Simulation summary

r2SCAN predicts that BaIr4In6 intermetallic (No. 121) has an absorption cross section per unit volume of a small sphere in water from 400 to 700 nm of 16 μm²/μm³ and an absorption cross section per unit volume of a small sphere in water from 700 to 1350 nm of 7.5 μm²/μm³.

r²SCAN+rVV10 predicts that BaPd2GeSe4 (No. 121) has an elastic constant C11 of 113 GPa, an elastic constant C12 of 77.6 GPa, an elastic constant C13 of 39.8 GPa, an elastic constant C33 of 62.2 GPa, an elastic constant C44 of 14.4 GPa and an elastic constant C66 of 45.2 GPa.

r²SCAN+rVV10 shifted to the HSE06 gap predicts that the cesium lead copper bromide Cs2PbCu2Br6 (No. 12) has a long-wavelength index of refraction of 1.98, an electronic contribution to the dielectric constant of 3.91, a 589 nm refractive index of 2.08, a birefringence in the long-wavelength limit of 0.073, a Δn(589 nm) of 0.096 and a constringence of 11.

HSE06 predicts that Hg2IrBr8 (C2/m) has a calculated VBM–CBM gap of 0.86 eV.

r²SCAN+U predicts that the lanthanum cobalt chromium oxide La2CoCrO6 (No. 14) has an elastic constant C11 of 326 GPa, an elastic constant C12 of 130 GPa, an elastic constant C13 of 131 GPa, an elastic constant C22 of 294 GPa, an elastic constant C23 of 85.4 GPa and an elastic constant C33 of 313 GPa.

r2SCAN predicts that half-Heusler LiAlSn has an enthalpy of formation of -0.20 eV per atom.

r2SCAN predicts that the calcium copper silicide CaCu2Si2 (No. 139) has an average Ca Bader charge of 1.38 e, an average Cu Bader charge of -0.28 e and an average Si Bader charge of -0.41 e.

r2SCAN predicts that ScZrCu (I4mm) has an intraband plasma frequency of 3.25 eV, a root-mean-square Fermi velocity of 2.71 ×10⁵ m/s, a λ × ρ_0 of 15.1 ×10⁻¹⁶ Ω m², a minimum plasma energy ħω_p of 2.25 eV, a highest plasma frequency ω_p in any direction of 3.65 eV and a ρ × λ (best axis) of 12.1 ×10⁻¹⁶ Ω m².

r2SCAN gives the rubidium nickel platinum sulfide Rb2Ni2PtS4 (No. 69) an electron band mass of 1.70 mₑ.

r2SCAN predicts that FeRh7 intermetallic (No. 225) has an intraband plasma frequency of 6.25 eV, a root-mean-square Fermi velocity of 4.50 ×10⁵ m/s and a λ × ρ_0 of 6.19 ×10⁻¹⁶ Ω m².

r2SCAN gives Li3TlCl6 (R3) an average Li Bader charge of 0.92 e, an average Tl Bader charge of 1.41 e and an average Cl Bader charge of -0.69 e.

HSE06 predicts that K2CdBr4 (P21) has a calculated VBM–CBM gap of 4.49 eV.

r²SCAN+rVV10 predicts that the magnesium scandium selenide MgSc5Se8 (No. 216) has an intraband plasma frequency of 1.89 eV, a root-mean-square Fermi velocity of 2.93 ×10⁵ m/s and a λ × ρ_0 of 41.0 ×10⁻¹⁶ Ω m².

r²SCAN+U gives TlMg4Mn6O15 (R32) an opposite-spin valence band edge below the VBM of 1.41 eV and a spin splitting between the conduction band edges of 1.28 eV.

r²SCAN+rVV10 gives C16H13NO3 (No. 4) a N 2p orbital occupancy per atom of 3.7 and a nitrogen 2p band centre (filled states only, valence band top at zero) of -5.52 eV.

r²SCAN+U gives CdNi(SO4)2 (No. 164) an E_above_hull of 70 meV per atom and a theoretical density of 4.19 g cm⁻³.